reaction HfH(NH2)CpCl2* → Hf(NH2)CpCl2* + H* on Hf/N-terminated HfN(100) / rev-vdW-DF2 / Hf-H distance in the transition state (breaking bond) 3.05 Å / magnitude of the transition state's imaginary frequency (rigid slab) 392 cm-1 / net Bader charge on the adsorbate in the transition state -1.20 e / zero-point correction to the forward barrier -0.07 eV